Simulation summary

[r2SCAN+rVV10] α-cristobalite SiO2(101) with 4.9 single silanols per nm², band of the O-H stretch of OH bonded to Si (one mode per cell) at the reacting site before the step O-SiMe3* + Al2Me6 → O-Al2Me5* + SiMe4 (earlier: SiMe3(NMe2) binds at O-H and loses NMe2 as HNMe2), 1.6 nm² cell: average length of the stretching bonds = 0.964 angstrom, Cartesian interatomic force constant along the bond = 49.1 eV/Å²
[RPBE on r2SCAN geometries] Ta₂AlC in #194, potassium diffusing by the vacancy mechanism, Al-site substitutional–vacancy pair, vacancy also on the Al site (remark: not checked against measurements; a lower resting form in this method isn't counted): binding energy of the solute–vacancy pair (positive values mean binding) = 0.45 eV
[HSE06] monoclinic zirconium oxide, complex formed by a calcium substitutional on zirconium and a titanium substitutional on zirconium (CaZr–TiZr), lowest-energy configuration for each charge state (remark: not checked against measurements): change in defect formation energy at -1.5% volumetric strain under hydrostatic deformation, charge state -2, Fermi level at the VBM = 96 meV, change in defect formation energy at +1.5% volumetric strain under hydrostatic deformation, charge state -2, Fermi level at the VBM = -73 meV, strain-induced shift in formation energy under -2% in-plane biaxial strain on (001), q = -2, EF = E_VBM = 218 meV, strain-induced shift in formation energy under +2% in-plane biaxial strain on (001), q = -2, EF = E_VBM = -164 meV, formation energy relative to the unstrained crystal at -1% strain under [100] uniaxial stress, charge -2, Fermi energy at the valence band edge = 95 meV, formation energy relative to the unstrained crystal at +1% strain under [100] uniaxial stress, charge -2, Fermi energy at the valence band edge = -94 meV
[HSE06] O vacancy near the SiO₂/Si₀.₇₅Ge₀.₂₅(001) interface, with Si₀.₇₅Ge₀.₂₅ strained to Si, 0.1 Å into the amorphous SiO2 from interface 1, total charge +1, reaction: Si-H-Si → Si-Si + H on a nearby anion (remark: one path at one site in one model; more than one step, with one saddle converged; not checked against measurements): Ea (forward) = 1.86 eV, activation energy for the reverse reaction, Ea,r = 1.13 eV